{"formula": "F-terminated monoclinic HfO₂(001) (7.6 bridging F/nm²)", "case": "surface Hf atom (bonded to 4 O and 2 F, and to Cl of the adsorbate; 1.1 Å below the adsorbate-free surface's top heavy atom) beside intact adsorbed HfCl4, adsorbate coverage of 0.95 per nm²", "xc": "r²SCAN ΔSCF on r²SCAN+rVV10 geometries", "remark": "its lab check passed, but had no case like this; one of several forms of this termination; the surface is metastable, as it has a lower form; its calibration, in a metal, may not carry over; less sure for a transition metal in a compound", "core-level Hf 4f7/2 binding energy (from the vacuum level of the adsorbate-free surface, calibrated to one measured line) [eV]": 23.02}